Computed values

With r2SCAN+rVV10, we obtain for C20H10Cl6O2 (P-1) a formation energy of -0.08 eV/atom.
Calculations on Rb2Ag2VTe4 (C222) with r2SCAN+rVV10 yield a magnetisation of 0.039 T and a spin polarisation at Fermi level of 100 %.
With HSE06, we obtain for FrAm2F8 (C2/m) a calculated least direct gap of 0.14 eV.
Calculations on intermetallic SrCa₈Pd₆ (R3̄, rhombohedral) with r²SCAN yield a field gradient Vzz (Sr) of 5.37 ×10²¹ V/m², a field gradient's asymmetry (Sr) of 0.00, a quadrupole coupling size (Sr) of 39.6 MHz, a highest NQR line (Sr) of 6.60 MHz, a field gradient Vzz (Pd) of 2.16 ×10²¹ V/m² and a field gradient's asymmetry (Pd) of 0.31.
With r²SCAN, we obtain for intermetallic MgZrZnSn (Pmmm, orthorhombic) a formation energy of -0.34 eV/atom.
With r2SCAN+rVV10, we obtain for RbLi2BiI6 (R-3) a band centre from the valence band top (filled shells, I 5p) of -1.14 eV.
With r²SCAN, we obtain for intermetallic V₂CrRu₃ (Cmmm, orthorhombic) a mean Bader basin volume (V) of 9.2 Å³, a mean Bader basin volume (Cr) of 10.1 Å³ and a mean Bader basin volume (Ru) of 17.4 Å³.
With HSE06, we obtain for Ba2NdWO6 (C2/m) (remark: 4f levels left out) a calculated least direct gap of 0.99 eV.